Calculated properties

Crystal, Case, Method, Remark, Standard Gibbs energy change at 25 °C [kJ/mol]
"aqueous conversion of [Ga(C4H3O6)(H2O)3] (octahedral, singlet, ligand bound by 1 alcohol O and 2 carboxyl O, protonated at alcohol O) to [Ga(C4H4O6)(OH)(H2O)2] (octahedral, singlet, ligand bound by 1 alcohol OH and 2 carboxyl O, protonated at alcohol O and coordinated alcohol O)", "balanced by liquid water; ligand, in any protonation state: L-tartrate", LC-ωPBE-D3(BJ)/SMD//B3LYP-D4 with no outer waters, not checked against measurements, 7.5